## monoclinic Rb₂InAlS₄ (P2/m)
PBEsol results
polycrystalline transverse sound velocity: 2.638 km/s
Debye characteristic temperature from elastic data: 307.2 K

## monoclinic CaCdH₂O₂F₂ (Pm)
PBEsol results
polycrystalline transverse sound velocity: 2.601 km/s
Debye characteristic temperature from elastic data: 383.6 K

## orthorhombic BaAu₂SnSe₄ (I222)
PBEsol results
polycrystalline transverse sound velocity: 1.154 km/s
Debye characteristic temperature from elastic data: 127.2 K

## rhombohedral B₂Al₃P₂As₃ (R3m)
PBEsol results
polycrystalline transverse sound velocity: 3.852 km/s
Debye characteristic temperature from elastic data: 485.1 K

## hexagonal NbW₄TiC₆ (P-6m2)
PBEsol results
polycrystalline transverse sound velocity: 3.989 km/s
Debye characteristic temperature from elastic data: 603.4 K

## monoclinic AuSbO₂ (P2₁/m)
HSE06 results
remark: doubtful: it relaxed to a cell whose proportions differ from the given one's by over 8%
polycrystalline transverse sound velocity: 1.210 km/s
Debye characteristic temperature from elastic data: 155.5 K

## orthorhombic Na₂AgBi (Cmcm)
PBEsol results
polycrystalline transverse sound velocity: 1.571 km/s
Debye characteristic temperature from elastic data: 173.8 K

## Mg2TiGeO6 (C2/m)
PBEsol results
polycrystalline transverse sound velocity: 4.087 km/s
Debye characteristic temperature from elastic data: 643.8 K

## Mg6TaNbN6 (Amm2)
r2SCAN results
polycrystalline transverse sound velocity: 3.450 km/s
Debye characteristic temperature from elastic data: 485.8 K

## monoclinic Y₃LuCo₄ (Cm)
SevenNet-l3i5 (machine-learned potential) results
polycrystalline transverse sound velocity: 1.385 km/s
Debye characteristic temperature from elastic data: 172.8 K

## tetragonal Sr₂Ca₄GeO₈ (I4/mmm)
SevenNet-0+D3(BJ) (machine-learned potential) results
polycrystalline transverse sound velocity: 3.821 km/s
Debye characteristic temperature from elastic data: 513.6 K

## orthorhombic HfTi₂C (Cmmm)
r2SCAN results
polycrystalline transverse sound velocity: 3.158 km/s
Debye characteristic temperature from elastic data: 418.7 K

## orthorhombic NiIr₃Co₄ (C222)
PET-OMat-S (machine-learned potential) results
polycrystalline transverse sound velocity: 2.880 km/s
Debye characteristic temperature from elastic data: 412.2 K

## rhombohedral ZrFe₄Co (R3m)
EAM (force field) results
polycrystalline transverse sound velocity: 3.204 km/s
Debye characteristic temperature from elastic data: 458.6 K

## monoclinic SrZrBi₂O₈ (C2/m)
HSE06 results
polycrystalline transverse sound velocity: 3.083 km/s
Debye characteristic temperature from elastic data: 422.9 K

## orthorhombic Sc₃Ni₆Zn₂In (Immm)
PBEsol results
polycrystalline transverse sound velocity: 2.540 km/s
Debye characteristic temperature from elastic data: 354.9 K